Simulation summary

* Y2Ni6SiB (#166): r²SCAN mean interband ε″ (800–2500 nm) 51
* ZrRh3In2 (#65): r²SCAN mean interband ε″ (800–2500 nm) 27
* Ru5Zn2B4 (#55): r²SCAN mean interband ε″ (800–2500 nm) 21
* AgAu4Ge (#38): r²SCAN mean interband ε″ (800–2500 nm) 59
* LaNiIrGe2 (#119): r²SCAN mean interband ε″ (800–2500 nm) 26
* NdPd2As2 (#139): r²SCAN mean interband ε″ (800–2500 nm) 29
* Ti2Pt9Au (#123): r²SCAN mean interband ε″ (800–2500 nm) 46
* TiMoSi (#62): r²SCAN mean interband ε″ (800–2500 nm) 36
* Pt2Cu3Zn (#11): r²SCAN mean interband ε″ (800–2500 nm) 34
* ScRh4Ge6 (I-42m): r²SCAN mean interband ε″ (800–2500 nm) 20
* HfPdIn (#190): r²SCAN mean interband ε″ (800–2500 nm) 29
* Ni2RuCu (#123): r²SCAN mean interband ε″ (800–2500 nm) 79